At the PBEsol on r²SCAN geometries level, the I2 stacking fault on (0001) in a random wurtzite Al0.833In0.167N alloy (local composition same as the bulk alloy (unsegregated)) (remark: the same calculation in r2SCAN missed its lab check) shows a planar fault energy of 124 mJ/m². At the HSE06 on r²SCAN geometries level, the intrinsic-type stacking fault on the (111) plane of Ge (Fd-3m) (p = 2×10²⁰ cm⁻³) (remark: not checked against measurements) shows a planar fault energy of 66.1 mJ/m². At the PBEsol on r²SCAN geometries level, the coherent twin boundary with (111) as the twin plane in AlAs (F-43m) (rotational twin, 3% out-of-plane tensile strain, constant-stress energetics (work against the stress included)) (remark: not checked against measurements) shows a planar fault energy of 4.1 mJ/m². At the RPBE on r²SCAN geometries level, the I_1 stacking fault on (0001) in Zr (P63/mmc) (normal strain of −3% across the plane (negative = compressive), σ_⊥ held at the resulting value and its work included) (remark: not checked against measurements) shows a planar fault energy of 164 mJ/m². According to HSE06 on r²SCAN geometries, the intrinsic-type stacking fault on the (111) plane of C (Fd-3m) (in-plane biaxial strain of −2% (negative = compressive)) (remark: not checked against measurements) has a planar fault energy of 198 mJ/m². According to r2SCAN, the (111) ISF in zb-ZnSe0.5Te0.5 (random alloy) (local composition same as the bulk alloy (unsegregated)) (remark: this method missed its lab check) has a planar fault energy of 20.3 mJ/m². At the RPBE on r²SCAN geometries level, the I1 stacking fault on (0001) in Ru (P63/mmc) (under 2% compressive biaxial strain in the plane) (remark: not checked against measurements) shows a planar fault energy of 289 mJ/m². At the r2SCAN level, the I2 stacking fault on (0001) in Hf (P63/mmc) (under 3% compressive strain along the plane's normal, counting the work against that constant stress) (remark: not checked against measurements) shows a planar fault energy of 411 mJ/m². According to r2SCAN, the coherent twin boundary with (111) as the twin plane in InAs (F-43m) (ortho-twin, ε_∥ = −2% (biaxial)) (remark: not checked against measurements) has a planar fault energy of 11.1 mJ/m². At the PBEsol on r²SCAN geometries level, the IDB*-type inversion domain boundary on the (10-10) plane of InN (P63mc) (electron concentration 2×10²⁰ cm⁻³) (remark: not checked against measurements) shows a planar fault energy of 207 mJ/m². According to PBEsol on r²SCAN geometries, the coherent twin boundary with (111) as the twin plane in BAs (F-43m) (rotation twin, n = 10×10²⁰ cm⁻³) (remark: not checked against measurements) has a planar fault energy of 16.9 mJ/m². At the RPBE on r²SCAN geometries level, the coherent twin boundary on (111) in Al (Fm-3m) (under 2% tensile biaxial strain in the plane) (remark: not checked against measurements) shows a planar fault energy of 56.6 mJ/m². According to LDA on r²SCAN geometries, the coherent twin boundary with (111) as the twin plane in Cu3Au (Pm-3m) (normal strain of +3% across the plane (positive = tensile), σ_⊥ held at the resulting value and its work included) (remark: not checked against measurements) has a planar fault energy of 30.4 mJ/m². At the LDA on r²SCAN geometries level, the (111) coherent twin boundary with a cation twin plane in ZrC (Fm-3m) (remark: not checked against measurements) shows a planar fault energy of 712 mJ/m². According to PBEsol on r²SCAN geometries, the (111) planar fault of intrinsic type in a random face-centered cubic Cu0.25Pd0.75 alloy (local composition same as the bulk alloy (unsegregated)) (remark: the same calculation in r2SCAN missed its lab check) has a planar fault energy of 132 mJ/m². At the PBEsol on r²SCAN geometries level, the I_1 stacking fault on (0001) in InP (P63mc) (remark: not checked against measurements) shows a planar fault energy of -11.5 mJ/m². At the LDA on r²SCAN geometries level, the intrinsic-type stacking fault on the (111) plane of GaAs (F-43m) shows a planar fault energy of 51.8 mJ/m². At the LDA on r²SCAN geometries level, the intrinsic-type stacking fault on the (111) plane of Rh (Fm-3m) (in-plane biaxial strain of −2% (negative = compressive)) (remark: not checked against measurements) shows a planar fault energy of 253 mJ/m². According to RPBE on r²SCAN geometries, the APB on (110) in NiAl (Pm-3m) (1/2[1-11] shift plus lateral slip off the ideal position, plane biaxially stretched by 2%) (remark: the same calculation in r2SCAN missed its lab check) has a planar fault energy of 435 mJ/m². At the r2SCAN level, the (111) planar fault of intrinsic type in a random face-centered cubic Au0.917Sn0.083 alloy (local composition same as the bulk alloy (unsegregated)) (remark: this method missed its lab check) shows a planar fault energy of -5.5 mJ/m². At the r2SCAN level, the extrinsic stacking fault on (0001) in Sc (P63/mmc) (remark: not checked against measurements) shows a planar fault energy of 299 mJ/m² and an unrelaxed fault energy of 315 mJ/m². At the LDA on r²SCAN geometries level, the intrinsic-type stacking fault on the (111) plane of GaSb (F-43m) (electron concentration 2×10²⁰ cm⁻³) (remark: not checked against measurements) shows a planar fault energy of 48.1 mJ/m². At the LDA on r²SCAN geometries level, the antiphase boundary on (110) in BN (F-43m) (after sliding sideways from the ideal structure, with 10×10²⁰ free holes per cm³) (remark: not checked against measurements) shows a planar fault energy of 5598 mJ/m². At the PBEsol on r²SCAN geometries level, the intrinsic-type stacking fault on the (111) plane of Si (Fd-3m) (electron concentration 2×10²⁰ cm⁻³) (remark: not checked against measurements) shows a planar fault energy of 36.7 mJ/m².